{"formula": "Na₂BaLa₂Ti₄O₁₃", "sg": "I4/mmm", "xc": "HSE06 hybrid DFT", "calculated least direct gap [eV]": 3.61}
{"formula": "Cs₂NaLuH₆", "sg": "Fm3̄m", "xc": "HSE06 hybrid DFT", "calculated least direct gap [eV]": 4.23, "calculated band gap with spin-orbit coupling [eV]": 4.18}